First-principles data

Crystal	System	Functional	Shortest Fe-C separation between the reactant's central atom and its leaving ligand [Å]	Maximum Fe-C distance to the leaving ligand in the reactant [Å]	Total Mayer-Wiberg bond order to the leaving ligand	net Bader charge on the leaving group in the reactant [e]	Electronic bond dissociation energy without fragment relaxation [kJ/mol]
gas-phase reaction Fe(vtms)(CO)4 → Fe(CO)4 + SiMe3(vinyl)	vtms: vinyltrimethylsilane	PBE0-D3(BJ)	2.091	2.121	0.77	-0.14	228
gas-phase reaction Fe(iPrCp)2 → Fe(iPrCp) + iPrCp	-	PBE0-D3(BJ)	2.032	2.052	1.64	-0.39	496